First-principles data

compound  space group  system  theory  remark  result
aluminum(III) oxide  -  primary O recoil, structure: corundum, PKA coordination: 4 Al, cell: 190 atoms, temperature: 0 K, recoil angle to [-1010]: ~3°, angle from head-on to a bonded neighbor: 48°, impact parameter: 0.1 Å (O atom 2.5 Å ahead), recoil energy: 22.6 eV, one trajectory  r²SCAN molecular dynamics  -  PKA kinetic energy at t = 27.65 fs 0.19 eV; PKA kinetic energy at t = 41.48 fs 0.38 eV; PKA kinetic energy at t = 64.08 fs 0.19 eV; PKA kinetic energy at t = 93.27 fs 0.24 eV; PKA kinetic energy at t = 141.24 fs 0.07 eV; PKA kinetic energy at t = 208.74 fs 0.05 eV
ZnO (wurtzite), Sc content 4.17% of cation sites, compensating cation vacancies 2.08% of cation sites  -  cell and ions relaxed to zero stress, single Zn45Sc2O48 SQS cell  r²SCAN+rVV10  -  average AIM (Bader) charge of Zn 1.29 e; average AIM (Bader) charge of Sc 2.04 e; average AIM (Bader) charge of O -1.29 e
wurtzite GaN doped with 8.33% Y on the cation sites  -  (0001) film, εxx = εyy = -3%, single SQS cell (Ga44Y4N48)  r²SCAN+rVV10  not checked against measurements  unit-cell parameter a 3.135 Å; lattice constant c 5.315 Å
Pca2₁ Hf0.5Zr0.5O2 with 3.12% Be on cation sites, compensated by vacancies on 1.56% of O sites  -  biaxially strained (0%) (111) film, one Zr16Hf15BeO63 special quasi-random supercell, monodomain state, direction 1 the long axis and direction 3 the polar axis, with P measured from fluorite  DFT-LDA  not checked against measurements  stiffness coefficient C44 85 GPa; stiffness coefficient C55 83 GPa; stiffness coefficient C66 119 GPa
CO adsorbed on the Mo(110) surface with 8.9 preadsorbed CO per nm²  -  supercell area of 1.12 nm²  optB88-vdW//rev-vdW-DF2  the same calculation in rev-vdW-DF2 missed its lab check on clean surfaces  energy of adsorption (negative = exothermic) -1.67 eV; ΔΔE_ads vs. clean surface (positive = weaker binding) 0.24 eV
RhF5_ads + AlH3F_ads → RhHF5_ads + AlH2F_ads over Rh(111)  -  -  rev-vdW-DF2  this method puts whole depositions too far uphill; a bond is so stretched that an adsorbate may be little more than its pieces  reaction energy with each species adsorbed separately 0.81 eV
Si36F8O68 model of FSG (SiOF) containing 7 atom % F  -  reaction Si-F + HBr → Si-Br + HF of one molecule with one Si-F bond, attack at Si bearing 1 F and 3 O, leaving F attached to 1 Si, at one 1.59 Å bond selected for a low-energy TS  r²SCAN+rVV10  this method missed its lab check on reaction energies; the glass is a bond-switching model  G(products) − G(reactants) at 25 °C with the by-product in the gas phase and each gas at 1 bar 0.67 eV; G(products) − G(reactants) at 400 °C with the by-product in the gas phase and each gas at 1 bar 0.68 eV; G(products) − G(reactants) at 900 °C with the by-product in the gas phase and each gas at 1 bar 0.68 eV
amorphous indium zinc oxide with an atomic In:Zn ratio of 1:3  -  O atom (neighbours Zn at 1.97 Å (which has 4 O), Zn at 2.05 Å (4 O), In at 2.15 Å (4 O), In at 2.21 Å (6 O); 3.51 Å from the defect) at an O vacancy (charge +1; the missing O was bonded to 1 In and 3 Zn; nearest metals In at 1.9 Å, Zn at 2.0 Å, Zn at 2.1 Å, Zn at 2.3 Å and Zn at 3.4 Å)  r2SCAN meta-GGA  a learned potential made the glass; it may ionize in a larger cell; this form is never the stable one in HSE06  s-channel spin population in the atom's projector augmented-wave sphere 0.003 electrons; p contribution to the atom's net spin in its projector augmented-wave (PAW) sphere 0.032 electrons
alpha-quartz silicon(IV) oxide  -  pair made of a carbon dopant on a silicon site and lithium in an interstitial position, charge -1, atom: C with 2 O at 1.33 to 1.36 Å, part of the defect  r2SCAN meta-GGA  -  ground-state Bader charge of C 1.20 e
tetragonal (P42/nmc) Hf0.5Zr0.5O2 with Y on 6.25% of the cation sites and compensating vacancies on 1.56% of the O sites  -  stress-free, one quasi-random Hf15Zr15Y2O63 cell  DFT (PBEsol)  the same calculation in r2SCAN+rVV10 missed its lab check  energy above the polar orthorhombic phase (Pca2_1) 18.1 meV per formula unit
clean Ru(0001)  -  dicobalt hexacarbonyl tert-butylacetylene adsorbed, 1.01 nm² slab cell, gas phase at 10 Pa  transition-state theory on rev-vdW-DF2//r²SCAN+rVV10  this method missed its lab check on desorption; the adsorbed molecule has a nearly broken bond  log10 of the equilibrium fractional coverage by the intact molecule at 250 °C, ignoring reactions 0.0
SiCl2I(a) → SiCl2(a) + I(a) on the Si-terminated (10-12) face of NbSi2  -  -  rev-vdW-DF2  not checked against measurements  reaction energy with each species adsorbed separately -0.42 eV
monoclinic indium gallium zinc oxide  P2/m  nitrogen in an interstitial position, Ga and Zn ordered in rows, charge +2, spin 1/2, about Cs symmetry, nucleus: O with 1 N at 1.33 Å, 1 Ga at 2.09 Å and 2 In at 2.37 to 2.39 Å, 1.33 Å from the atom with the most spin  PBEsol on HSE06 geometries  -  ¹⁷O isotropic hyperfine coupling constant -8.43 MHz; b(¹⁷O) in A∥ = a + 2b -30.6 MHz; oxygen-17 quadrupole coupling constant (QCC) -10.1 MHz; Voronoi atomic spin population ρ 0.174 electrons
C substitutional at the Se site of freestanding single-layer 1T-ZrSe2  -  -  HSE06 hybrid DFT  -  upper limit of the stable charge-state range 2 e; stable charge state, min. -2 e
fluorine-terminated m-HfO2(-111) with a F surface density of 18.3 nm⁻²  -  reaction Hf* + 4 F* + 3 SiCl4(g) → Hf vacancy + HfFCl3(g) + 3 SiFCl3(g) at a top Hf atom (originally bonded to already come out onto the surface, 6.3 Å from its site, and has 6 F), reconstructed surface, 1.31 nm² cell  rev-vdW-DF2//r²SCAN+rVV10  r2SCAN+rVV10 missed its lab check on which materials etch; the surface has many rebuilt forms, and lower ones may exist; the surface is metastable, as it has a lower form  overall reaction energy, normalised to the number of atoms removed 1.44 eV
the aqueous equilibrium C6H5O2⁻ ⇌ C6H4O2²⁻ + H⁺  -  ligand, in any protonation state: catecholate  ωB97M-V/SMD//B3LYP-D4 with no outer waters and a literature proton hydration energy  this method missed its lab check; the method's mean absolute error on like measurements is 3.0 log units  −log₁₀ Ka (T = 25 °C) 21.6; standard molar Gibbs energy of reaction at 25 °C 123.6 kJ mol⁻¹
gas-phase dissociation InMe2(OH2)⁺ → InMe2 + H2O⁺  -  -  ωB97M-V//ωB97X-D3(BJ)  not checked against measurements  0 K dissociation energy 7.64 eV
hydroxylated (010) surface of β-Ga2O3 with terminal and bridging OH densities of 5.8 and 5.8 nm⁻², respectively  -  reaction OH* + EtSH → SEt* + H2O (surface group's replacement), 1.37 nm² supercell  r²SCAN+rVV10  -  Ga-S bond length of the newly formed bond in the product 2.29 Å
Ir + Bi system (two neutral atoms in free space)  -  lowest-energy state found, with respect to the isolated atoms  scalar-relativistic ωB97M-V  not checked against measurements; lacks spin-orbit coupling, which matters here  interaction energy at a separation of 1.2 Å 160.7 eV; interaction energy at a separation of 1.3 Å 104.6 eV; interaction energy at a separation of 1.4 Å 67.97 eV; interaction energy at a separation of 1.5 Å 43.06 eV; interaction energy at a separation of 1.6 Å 26.32 eV; interaction energy at a separation of 1.8 Å 8.241 eV
clean W(110)  -  full inhibitor layer of HCOOH (bound by HCOOH → CHO2* + ½ H2), 1.48 nm² periodic slab, molecular surface concentration 7.4 nm⁻²  RPBE//r²SCAN+rVV10  r2SCAN+rVV10 missed its lab check on layers' densities and losses; its electronic state is in doubt; the full layer is bonded otherwise than a lone molecule  average reaction energy per molecule -1.08 eV; reaction energy for returning the most weakly bound molecule to the layer -0.12 eV
splitting of adsorbed SiH3Cl into adsorbed SiH2Cl and one hydrogen adatom on the silicon-terminated (10-11) plane of hexagonal MoSi2  -  -  harmonic transition-state theory on RPBE//rev-vdW-DF2  the saddle is mainly another motion than the bond's breaking; further bonds break past the saddle  reactive sticking coefficient at 300 °C (log10) -7.5
NH3 adsorbed on Al/Rh-terminated RhAl(110)  -  -  RPBE//rev-vdW-DF2  the same calculation in rev-vdW-DF2 missed its lab check on binding energies  ΔG of adsorption at 200 °C and a pressure of 10 Pa, harmonic adsorbate model 0.69 eV; ΔG of adsorption at 300 °C and a pressure of 10 Pa, harmonic adsorbate model 0.90 eV; ΔG of adsorption at 400 °C and a pressure of 10 Pa, harmonic adsorbate model 1.12 eV
the gas-phase protolysis Rh(CH2CHCH2)(CO)2 + HI → RhI(CO)2 + CH3CHCH2  -  -  PW6B95-D3(BJ)//ωB97X-D3(BJ)  the same calculation in ωB97M-V missed its lab check on activation energies  enthalpy of the singlet transition state for step 1 of 2 relative to the separated reactants at 298 K 17.1 kJ mol⁻¹
amorphous In-Ga-Zn-O (In:Ga:Zn = 4:2:3)  -  O atom (bonded to 2 In, 1 Ga and 1 Zn; 3.90 Å from the defect) at an O vacancy holding two H (charge 0; as two H on metals; the missing O was bonded to 3 In; nearest metals In at 1.9 Å, In at 2.2 Å, In at 2.3 Å, Zn at 2.9 Å and Zn at 3.2 Å)  r2SCAN meta-GGA  not checked against measurements; a learned potential made the glass; with the core hole its sign may differ  O 1s XPS binding energy shift (initial-state approximation) referenced to the mean of all O sites in the defect-free film 0.17 eV; initial-state chemical shift of the O 1s XPS binding energy from the same atom's defect-free value -0.04 eV
the gas-phase dissociative ionization e⁻ + HfPhCl3 → HfPhCl2⁺ (rearranged) + Cl + 2 e⁻  -  -  ωB97M-V//ωB97X-D3(BJ)  not checked against measurements  thermochemical onset at 0 K 12.02 eV
single Ir atom on free-standing graphene with a six-atom vacancy (one ring removed) whose 6 edge atoms are substituted by O  -  adsorption site, 66-atom periodic sheet  r²SCAN+rVV10  -  φ on the metal-atom side 4.26 eV
cubic Pd5Cu5B2  F-43m  DFT-r2SCAN optimised crystal structure  PBEsol + Boltzmann transport with a constant relaxation time  the same calculation in r2SCAN missed its lab check on Hall coefficients for a constant mean free path; may not be converged  low-field ordinary Hall constant at 295 K (positive if hole-like) -3.68 ×10⁻¹⁰ m³/C
HiPr-amd adsorbed on Ni-terminated δ-Ni2Si(100) (axes b < a < c)  -  HiPr-amd: N,N'-diisopropylacetamidine  rev-vdW-DF2  this method missed its lab check on binding energies  ΔG of adsorption at 200 °C and a pressure of 10 Pa, harmonic adsorbate model -0.42 eV; ΔG of adsorption at 300 °C and a pressure of 10 Pa, harmonic adsorbate model -0.10 eV; ΔG of adsorption at 400 °C and a pressure of 10 Pa, harmonic adsorbate model 0.22 eV
C2H2 adsorbed on fluorinated monoclinic HfO2(-111), with 18.3 F per nm²  -  coverage 0.76 per nm², intact  HSE06-D3//r²SCAN+rVV10  not checked against measurements; the surface is metastable, as it has a lower form  adsorption energy, defined as E(adsorbate/surface) − E(surface) − E(free adsorbate) -0.40 eV
PtCl2(CO)2* → PtCl2(CO)* + CO* on Si-terminated PtSi(011) (lattice parameters b < a < c)  -  -  r²SCAN+rVV10//rev-vdW-DF2  this method puts whole depositions too far uphill; a pose with a barely broken bond is lower  reaction energy with each species adsorbed separately -0.62 eV
NiAl  Pm-3m  step along [011] on the Al-ended (100) surface, unreconstructed, one layer high, from the vicinal (6 -1 1) surface with terraces 12.2 Å wide, lowest-energy edge termination in PBEsol at midway chemical potentials, whose least coordinated atom is Al with 7 neighbours, with 1 fewer Al atom per period than the crystal and its terraces would have  RPBE on rescaled PBEsol geometries  the same calculation in r2SCAN+rVV10 missed its lab check  formation energy per step period at the center of the chemical potential range bounded by the pure elements 135 meV; formation energy per unit length of step edge (chemical potentials centered between the pure-element bounds) 32.7 meV/Å; ledge energy per edge period in equilibrium with a pure nickel reservoir -509 meV; ledge energy per edge period in equilibrium with a pure aluminum reservoir 779 meV
clean TiN(100)  -  reaction [C2H2N3]* + MoO2Cl2 → Cl* + [C2H2N3]MoO2Cl* at a full inhibitor layer of 1,2,4-triazole (bound by triazole → C2H2N3* + ½ H2; 5.6 per nm²), 1.78 nm² slab cell, gas phase at 10 Pa  transition-state theory on r²SCAN+rVV10  not checked against measurements; from a constrained structure, not a true saddle; with estimated vibrations  log10 of the pre-exponential factor for the reaction from the adsorbed state in s⁻¹ at 400 °C 13.2; base-10 logarithm of the unimolecular rate constant from the adsorbed state in s⁻¹ at 400 °C -20.7